DFT results

At the rev-vdW-DF2 level, the reaction Rh(hfac)(CO)2* → Rh(CO)2* + hfac* on Rh(111) precovered with 7.6 O per nm² (1.57 nm² cell, hfac: hexafluoroacetylacetonate) (remark: the layer has a lower arrangement that the search missed; the barrier may be too high, as the path starts above the reactants' lowest state; the layer rearranges into a higher form than its reference, and a lower one may exist; the search may have missed a lower arrangement of the layer) shows a Rh-O bond length in the transition state (breaking bond) of 2.32 Å, a modulus of the imaginary harmonic frequency of the transition structure on a rigid slab of 29 cm-1, a net Bader charge of the adsorbate at the transition state of -0.62 e and a ΔE_ZPE‡ for the forward reaction of -0.07 eV.